DFT results

With r²SCAN, we obtain for Ir2Tl5 (space group C2/c, monoclinic) a d_avg (Tl site to first-shell neighbours) of 3.266 Å.
With PBEsol, we obtain for Tl4IrS4 (space group C2/m, monoclinic) a d_avg (Tl site to first-shell neighbours) of 3.300 Å.